PBE0 run on KNaFeF4 [I4mm] finished: calculated band gap = 3.96 eV
LDA run on Sr₂MnCoO₆ [No. 123], (100) plane strained biaxially by -2.4%, remaining dimensions unchanged finished: nearest-neighbor distance averaged over all atoms = 1.976 angstrom, shortest bond length from Mn to its first coordination sphere = 1.813 angstrom, largest Mn–ligand distance in the first coordination shell = 1.857 angstrom